We ran RPBE//r²SCAN+rVV10 on the reaction SiMe2(tBu)(NMe2) → SiMe2(tBu)* + NMe2* (SiMe2(tBu)(NMe2) = (tert-butyl)(dimethylamino)dimethylsilane) on clean (0001) facet of Ru (1.01 nm² of surface per supercell) (remark: not checked against measurements) and found that its ΔE$_{r}$ for forming the adsorbed products from the non-interacting reactants, with the surface annealed is 0.64 eV.
We ran optB88-vdW//rev-vdW-DF2 on the reaction EtCpH* → (EtCp)* + H* on Mo(110) (EtCpH: 1-ethylcyclopentadiene) (remark: not checked against measurements) and found that its reaction energy E$_{rxn}$, non-interacting separate adsorbates is -0.66 eV.
We ran rev-vdW-DF2//r²SCAN+rVV10 on the reaction [C4H10O3P]* + Mo(cht)(CO)3 → [C4H10O3P]Mo(cht)(CO)2* + CO (Mo(cht)(CO)3 = tricarbonyl(cycloheptatriene)molybdenum) at a full inhibitor layer of butylphosphonic acid (bound by BuPO3H2 + OH* → PC4H10O3* + H2O; 3.4 per nm²), less one molecule per cell, on amorphous SiO2 with 4.1 OH per nm² (1.45 nm² cell) (remark: not checked against measurements; one patch of a glass that a learned potential made; the separated products may be too high; the slab has a lower form) and found that its ΔE$_{rxn}$ (separated reactants → separated products) is 0.58 eV.